Computed values

InGaZnO4 in a low-density amorphous state at 5.24 g/cm³, O atom (bonded to 1 In and 2 Ga at 1.82 to 2.14 Å), defect-free, melt-quenched sample 1 by r²SCAN (remark: such values missed their lab check; a learned potential made the glass) => nuclear quadrupole coupling constant C_Q of ¹⁷O 5.13 MHz, EFG asymmetry parameter η 0.67